Computed values

We ran DFT-r2SCAN on TiRu3O8 (Immm) and found that its D_calc is 6.28 g/cm³, its formation energy ΔE_cp relative to the most competing phases is 43 meV/atom, its cohesive energy (E_coh) is 5.54 eV/atom and its total density of states (TDOS) at E_F is 0.21 per eV per atom.
We ran DFT-r2SCAN on LaAuAl6 (P4/mmm) and found that its magnetic moment is 0.00 Bohr magnetons per atom.
We ran DFT-r2SCAN on CoRh3 (P6_3/mmc) and found that its largest atom-resolved magnetic moment is 2.28 μ_B, its magnetic polarization J is 0.85 T, its Fermi-level spin polarization magnitude is 14 % and its ferromagnetic stabilization energy relative to the lowest competing magnetic order is 126 meV per magnetic atom.
When NiMn3Mo2N6 (R-3m) is calculated with DFT-r2SCAN, the magnetic moment is 0.00 Bohr magnetons per atom.
We ran DFT-r2SCAN on a neutral Cu-site vacancy (V_Cu) in Ca2Y2CuAu3Si4 (P-3m1) (Cu-rich growth conditions) and found that its ΔE_f is 1.63 eV.
We ran DFT-r2SCAN on a beta-NdIr2Si2(101) slab and found that its surface formation energy is 1.81 J/m².
When Cs2MgS3 (P-1) is calculated with DFT-HSE06, the computed bandgap is 3.41 eV.
When BaPaReN4 (P4/nmm) is calculated with r2SCAN+rVV10, the γ (most stable face and termination) is 0.54 J/m².
When B2 LuIr (Pm-3m) is calculated with a learned potential, the energy cost of the most favorable two-atom site exchange from a machine learning interatomic potential, in cells relaxed by that potential and not by DFT is 4.50 eV and the MLIP energy of the most stable alternative ordering relative to the crystal (smallest cells, or any cell if clearly below the crystal, relaxed with the MLIP but not DFT) is 304 meV/atom.
When YHf4N6 (Cmcm) is calculated with DFT-r2SCAN, the rigidity modulus is 140 GPa and the Young modulus is 349 GPa.
We ran DFT-r2SCAN on MgFeTa4O12 (Cmmm) and found that its K_0 is 201 GPa.
When NaGaSe2 (I4/mcm) is calculated with r2SCAN+rVV10, the rigidity modulus is 17 GPa and the Young modulus is 43 GPa.